First-principles data

a free-standing (010) film of 6 cation layers cut from polar orthorhombic (Pca21) HfO2, polar axis c, with 4 H2O taken up on each face per 26 Å² cell | PBEsol on r2SCAN+rVV10 geometries (remark: not checked against measurements) | formation energy relative to monoclinic P21/c bulk and gas-phase H2O at 0 K: -242.8 meV per cation | parent-crystal ΔE vs. bulk monoclinic (P21/c): 60.0 meV per cation
vacuum-separated ZrO2 (001) slab containing 6 cation planes and constructed from the antipolar orthorhombic structure (space group Pbca), Miller indices referred to a 10.1 × 5.3 × 5.1 Å cell, 5 H2O adsorbed per 53 Å² surface cell on each side | LDA on r2SCAN+rVV10 geometries (remark: not checked against measurements) | formation energy relative to monoclinic P21/c bulk and gas-phase H2O at 0 K: -216.0 meV per cation | parent-crystal ΔE vs. bulk monoclinic (P21/c): 26.4 meV per cation
vacuum-separated Hf0.5Zr0.5O2 (010) slab containing 6 cation planes and constructed from the antipolar orthorhombic structure (space group Pbca), indices based on a 10.0 × 5.2 × 5.1 Å unit cell, layered Hf/Zr ordering, 2 adsorbed H2O per face, 51 Å² surface cell | LDA on r2SCAN+rVV10 geometries (remark: not checked against measurements) | formation energy relative to monoclinic P21/c bulk and gas-phase H2O at 0 K: 114.2 meV per cation | parent-crystal ΔE vs. bulk monoclinic (P21/c): 26.8 meV per cation